We ran r²SCAN+rVV10 on Li2PtGa in F-43m, no. 216 and found that its DOS within ~0.2 eV of EF is 0.320 states/eV per atom and its mean Fermi speed is 9.113 10⁵ m/s.
When TaVC2 in P-6m2, no. 187 (at the lattice parameters of TaNbC2) is calculated with PBE, the DOS within ~0.2 eV of EF is 0.573 states/eV per atom and the mean Fermi speed is 2.894 10⁵ m/s.
When CuBiO2 in R-3m, no. 166 (at the lattice parameters of NaBiO2) is calculated with r2SCAN (remark: doubtful), the DOS within ~0.2 eV of EF is 0.112 states/eV per atom.
We ran PBEsol on NbGa3 in I4/mmm and found that its DOS within ~0.2 eV of EF is 0.160 states/eV per atom, its mean Fermi speed is 3.507 10⁵ m/s, its unscreened plasma energy averaged over polarisation directions is 2.306 eV, its bare in-plane plasma frequency ωp,ab is 2.222 eV, its Drude ħω_p (c-axis component) is 2.466 eV and its ⟨ρλ⟩ (orientational average) is 44.63 10⁻¹⁶ Ω m².
When Mo4Nb2N3 in C2/m, no. 12 is calculated with PW91, the DOS within ~0.2 eV of EF is 0.633 states/eV per atom.
When LuNiFeO4 in R3m, no. 160 (+1.2% (0001) biaxial strain) is calculated with PBE (remark: doubtful), the DOS within ~0.2 eV of EF is 0.677 states/eV per atom and the spin polarisation in the vicinity of the Fermi level is -74.77 %.
We ran PBEsol on Pb2SnNbO6 in P4/mmm, no. 123 and found that its DOS within ~0.2 eV of EF is 0.487 states/eV per atom.
We ran revTPSS on NiCuAl2 in P4mm, no. 99 (at the lattice parameters of PtCuAl2) and found that its DOS within ~0.2 eV of EF is 0.453 states/eV per atom and its mean Fermi speed is 6.462 10⁵ m/s.
We ran PBEsol on ZrTa3WC5 in Cm, no. 8 (biaxially strained by +1.5% in the (010) plane, cell otherwise fixed) and found that its DOS within ~0.2 eV of EF is 0.324 states/eV per atom, its energy relative to the unstrained structure is 11.42 meV atom⁻¹ and its average in-plane stress (tensile positive) is 10.69 GPa.
When Cs2AuBiBr6 in P4/mmm (at 2 GPa) is calculated with PBEsol (remark: doubtful), the DOS within ~0.2 eV of EF is 0.150 states/eV per atom.
When PdPtNi2 in R-3m, no. 166 is calculated with PBE, the DOS within ~0.2 eV of EF is 1.446 states/eV per atom, the mean Fermi speed is 3.023 10⁵ m/s, the spin polarisation in the vicinity of the Fermi level is -72.26 % and the maximum spin magnetic moment on a single atom is 0.833 μB.
When Re3Mn3In2C2 in P4mm is calculated with r2SCAN (remark: not the ground state), the DOS within ~0.2 eV of EF is 0.613 states/eV per atom, the spin polarisation in the vicinity of the Fermi level is -32.32 % and the maximum spin magnetic moment on a single atom is 3.167 μB.
When ZrTiSi2 in Pmc2_1, no. 26 is calculated with PW91, the DOS within ~0.2 eV of EF is 0.308 states/eV per atom.
When Fe3PtB2 in Fmm2, no. 42 is calculated with AM05, the DOS within ~0.2 eV of EF is 0.649 states/eV per atom, the spin polarisation in the vicinity of the Fermi level is -22.05 % and the maximum spin magnetic moment on a single atom is 1.976 μB.
We ran r²SCAN+rVV10 on Sn2SiGe3 in P3m1, no. 156 and found that its DOS within ~0.2 eV of EF is 0.029 states/eV per atom.
When HfMoN2 in P-6m2 is calculated with WC, the DOS within ~0.2 eV of EF is 0.443 states/eV per atom and the mean Fermi speed is 4.754 10⁵ m/s.
When Hf2Nb2CrN5 in I4/mmm, no. 139 (+2.4% (001) biaxial strain) is calculated with PBE, the DOS within ~0.2 eV of EF is 0.423 states/eV per atom, the spin polarisation in the vicinity of the Fermi level is 1.01 % and the maximum spin magnetic moment on a single atom is 2.244 μB.
We ran PBEsol on TiTaGe2Si2 in C2, no. 5 and found that its DOS within ~0.2 eV of EF is 0.285 states/eV per atom.
We ran PBEsol on Ni3Cu3Al2 in R3m (at 3 GPa) and found that its DOS within ~0.2 eV of EF is 0.495 states/eV per atom.
When hcp Ag in P63/mmc is calculated with PBEsol, the DOS within ~0.2 eV of EF is 0.279 states/eV per atom and the mean Fermi speed is 13.37 10⁵ m/s.
When BaCd2S3 in Cmmm, no. 65 (under 2 GPa pressure) is calculated with PBEsol, the DOS within ~0.2 eV of EF is 0.127 states/eV per atom.
We ran r2SCAN on VPtSi in F-43m, no. 216 and found that its DOS within ~0.2 eV of EF is 0.629 states/eV per atom, its spin polarisation in the vicinity of the Fermi level is 100 % and its maximum spin magnetic moment on a single atom is 1.114 μB.
When PtNi3Si4 in P4/mmm, no. 123 (at the lattice parameters of PtNi3Ge4) is calculated with PBE, the DOS within ~0.2 eV of EF is 0.468 states/eV per atom.
We ran LAK on rutile iridium oxide and found that its DOS within ~0.2 eV of EF is 0.507 states/eV per atom.
When C15 HfW2 is calculated with r2SCAN, the DOS within ~0.2 eV of EF is 0.397 states/eV per atom.
When LaPd2Sb2 in P4/nmm, no. 129 (+0.5% (100) biaxial strain) is calculated with optB88-vdW, the DOS within ~0.2 eV of EF is 0.391 states/eV per atom, the energy relative to the unstrained structure is 0.233 meV atom⁻¹ and the average in-plane stress (tensile positive) is 0.299 GPa.
We ran r2SCAN on TaNb3As2P2 in Pmm2, no. 25 (-1.2% (001) biaxial strain) (remark: doubtful) and found that its DOS within ~0.2 eV of EF is 0.110 states/eV per atom.
When CuPt7 in Fm-3m is calculated with WC (remark: doubtful), the DOS within ~0.2 eV of EF is 1.162 states/eV per atom.
We ran MS2 on AuPbO2 in P6_3/mmc, no. 194 and found that its DOS within ~0.2 eV of EF is 0.360 states/eV per atom.
When ReSTe in P6_3mc, no. 186 is calculated with r²SCAN+D3(BJ)-ATM+SOC, the DOS within ~0.2 eV of EF is 0.775 states/eV per atom, the G_Hill is 21.49 GPa, the E_Hill is 54.60 GPa, the elastic stiffness coefficient c11 is 88.03 GPa, the elastic stiffness coefficient c12 is 14.80 GPa and the elastic stiffness coefficient c13 is 27.39 GPa.
We ran PBEsol+SOC on TiMoGe2 in P-6m2, no. 187 (+0.8% (0001) biaxial strain) and found that its DOS within ~0.2 eV of EF is 0.642 states/eV per atom and its mean Fermi speed is 3.418 10⁵ m/s.
When silicon carbide in P-6m2, no. 187 is calculated with PBEsol, the DOS within ~0.2 eV of EF is 0.290 states/eV per atom, the mean Fermi speed is 10.73 10⁵ m/s and the total energy with respect to the P3m1 structure is 1235 meV atom⁻¹.